Calculated properties

SrLaFeO₄ (I4mm, no. 107) was studied in GGA-PBE, where its PBE magnetic polarization μ_0M equals 0.00 T.